Crystal; Theory; Remark; Result
a-Cu58Si28P14 (at.%); r²SCAN; "a learned potential made the glass; this method failed its lab check"; "total thermal conductivity κ_tot at room temperature 3.90 W/m-K; thermal conductivity (electronic, 300 K) 3.43 W/m-K; vibrational thermal conductivity κ_vib (300 K) 0.46 W/m-K"
a-B2O3–SiO2–ZrO2 (29.9 mol% B2O3, 40.3 mol% SiO2, 29.9 mol% ZrO2); r2SCAN+rVV10; a learned potential made the glass; "harmonic heat capacity at 100 K 0.249 J g⁻¹ K⁻¹; harmonic heat capacity at 150 K 0.377 J g⁻¹ K⁻¹; harmonic heat capacity at 200 K 0.484 J g⁻¹ K⁻¹; harmonic heat capacity at 250 K 0.575 J g⁻¹ K⁻¹; harmonic heat capacity at room temperature 0.651 J g⁻¹ K⁻¹; harmonic heat capacity at 400 K 0.768 J g⁻¹ K⁻¹"
amorphous Hf53Mg47 oxide; r2SCAN+rVV10; "a learned potential made the glass; this method failed its lab check; its conductivities tend to be low"; "Allen-Feldman thermal conductivity at room temperature 0.883 W/m-K; thermal diffusivity (300 K) 0.334 mm²/s"
a-Ge29Sb24Te10Se37 (at.%); r2SCAN with HSE06's shift; a learned potential made the glass; refractive index at 1550 nm 4.113
amorphous Zr61Al39 oxynitride with 44% N; r²SCAN; a learned potential made the glass; static dielectric constant ε0 20.543
a-Si55C45 (2.476 g/cm3); r²SCAN; a learned potential made the glass; static dielectric constant ε0 12.825
Zr67W28Si5 metallic glass (at.%); r²SCAN; "a learned potential made the glass; not converged"; thermoelectric power at room temperature 2.6 μV K⁻¹
a-Sn7Se93 (at.%); r2SCAN+rVV10; a learned potential made the glass; "harmonic heat capacity at 500 K 0.300 J g⁻¹ K⁻¹; harmonic heat capacity at 600 K 0.302 J g⁻¹ K⁻¹"